DFT results

reaction Cu(N2)(g) + e⁻ → Cu⁻(g) + N2⁺(g) + e⁻ / PBE0-D3(BJ)//ωB97X-D3(BJ) (remark: not checked against measurements) / 0 K thermochemical limit for the reaction: 14.66 eV
the gas-phase dissociative electron attachment e⁻ + CH2NHMe → CH2=NH + CH3⁻, parent molecule: methylaminomethyl radical / r2SCAN-D4//ωB97X-D3(BJ) (remark: not checked against measurements) / 0 K thermochemical limit for the reaction: 1.03 eV